At the DFT (PBEsol) level, Sc₂InAlN₄ (R-3m) (ε_[0001] = +1%, uniaxial) shows a total (electronic + ionic) dielectric constant of 37.7.
According to MACE-MPA-0 (machine-learned potential), In₅Al₂P₂As₅ (R3m) (uniaxial [0001] strain of +2%, laterally clamped) has an E(ε) − E(0) of 3.630 meV/atom and a uniaxial stress (+ tensile, − compressive) of 2.127 GPa.